* Ga7P2As2Sb3 (Cm), neutral Ga-on-Sb antisite (site 2 of 3), 28-atom cell: DFT (LDA) calculated energy gap between occupied and unoccupied states 0.000 eV
* K₂CdPbO₄ (P2/m, #10), neutral interstitial H, 32-atom supercell: DFT-HSE06 calculated energy gap between occupied and unoccupied states 0.000 eV
* Al₄PAsSb₂ (R3m, #160), neutral Al-on-Sb antisite defect (site 2 of 2), 32-atom supercell: TPSS calculated energy gap between occupied and unoccupied states 0.000 eV
* wurtzite indium arsenide (P6₃mc, #186), Au incorporated on the In sublattice, 1-in-18 replacement: DFT (LDA) calculated energy gap between occupied and unoccupied states 0.000 eV
* ZnCr₂SnO₆ (R3, #146), neutral Cr-on-Sn antisite defect, 40-atom supercell: DFT-r2SCAN calculated energy gap between occupied and unoccupied states 0.145 eV
* Ga₇As₅Sb₂ (Cm, #8): SCAN+rVV10 calculated energy gap between occupied and unoccupied states 0.000 eV
* TiPdSi (Pnma, #62), Zn incorporated on the Pd sublattice, 25% Zn doping: DFT-r2SCAN calculated energy gap between occupied and unoccupied states 0.000 eV
* NaRuF₆ (R3̄, #148), Fe incorporated on the Ru sublattice, 1-in-4 replacement: DFT-HSE06 calculated energy gap between occupied and unoccupied states 2.968 eV, net magnetic moment of the simulation cell (spin only) 12 Bohr magnetons, maximum spin magnetic moment on a single atom 2.696 Bohr magnetons
* kesterite CZTSe, Ge incorporated on the Sn sublattice, 1-in-4 replacement: r²SCANh calculated energy gap between occupied and unoccupied states 0.692 eV
* KHTe (P1, #1), Se incorporated on the Te sublattice (3-fold site), 16.7% Se doping: PBEsol+D3(BJ) calculated energy gap between occupied and unoccupied states 0.199 eV
* stannite Cu₂CdSnTe₄: revPBE0 calculated energy gap between occupied and unoccupied states 1.299 eV
* BaThP₂O₈ (C2/c, #15), Sn incorporated on the P sublattice, 1-in-8 replacement: LC-ωPBE calculated energy gap between occupied and unoccupied states 8.271 eV, net magnetic moment of the simulation cell (spin only) 1 Bohr magnetons, maximum spin magnetic moment on a single atom 0.736 Bohr magnetons
* In₇GaAs₇Sb (Cm, #8), Cd incorporated on the In sublattice (site 1 of 5), 1-in-14 replacement: DFT-PBEsol calculated energy gap between occupied and unoccupied states 0.000 eV
* K₂FeCuC₆N₆ (P1̄, #2), neutral vacancy on the K sublattice, 32-atom supercell: DD-RSH-CAM calculated energy gap between occupied and unoccupied states 3.928 eV, net magnetic moment of the simulation cell (spin only) 3 Bohr magnetons, maximum spin magnetic moment on a single atom 1.079 Bohr magnetons
* BiSb₃Te₃ (C2/m, #12): rVV10 calculated energy gap between occupied and unoccupied states 0.000 eV
* PbSnS₂ (P1, #1): vdW-DF3-opt2 calculated energy gap between occupied and unoccupied states 0.000 eV